Simulation summary

With r²SCAN, we obtain for the Ag_i defect in Ga3AlP4 (P-43m, No. 215) (alloy with an ordered atomic arrangement) a distance from the Ag atom to its nearest neighbour, P (charge -1) of 2.32 Å.